First-principles data

Crystal & Symmetry & System & Theory & Remark & Binding energy of the complex (Ba_Hf[0] + Sn_Hf[0] ⇌ (Ba_Hf-Sn_Hf)[0], energy released on pairing) [eV] \\
\hline
monoclinic hafnium oxide & P2_1/c & Ba at the Hf position adjacent to Sn at the Hf position & DFT (r2SCAN) & the host may rearrange around Ba_Hf–Sn_Hf(0); the host may rearrange around Ba_Hf(0) & 0.58 \\